Computed values

Task: estimate the PBE+D3(BJ) result for an ultrathin sheet of niobium selenide NbSe₂ (P6₃/mmc) (4 layers).
Answer: energy of cleavage 0.7 J/m2

Q: What does PBE+D3(BJ) give for an ultrathin sheet of VSnS₃Se (P2₁/m) (2 layers)?
A: The energy of cleavage is 0.4 J/m2.

Q: What does PBE+D3(BJ) give for an ultrathin sheet of SnSSe (Cm) (1 layer)?
A: The energy of cleavage is 0.3 J/m2.

Task: estimate the PET-OMAD-S+D3(BJ) (machine-learned potential) result for an ultrathin sheet of copper iodide CuI (P3m1) (4 layers).
Answer: energy of cleavage 0.6 J/m2